DFT results

According to r2SCAN+U+V, CrAsS3 (C2/m) (element: Cr) has a mean U by linear response in r2SCAN of 6.07 eV and a mean V to the ligands by linear response in r2SCAN of 0.57 eV.